Calculated properties

| crystal | space group | system | functional | result |
|---|---|---|---|---|
| Rb2GeBr6 | P-3m1 | - | HSE06 | calculated min. direct gap 1.75 eV |
| Ba2TaRhSe6 | P-3m1 | start: r²SCAN | G0W0 from r2SCAN | G0W0-corrected r2SCAN minimum direct band gap 1.19 eV; ΔE$_{g}$ (direct minus fundamental, G0W0 from r²SCAN) 0.00 eV |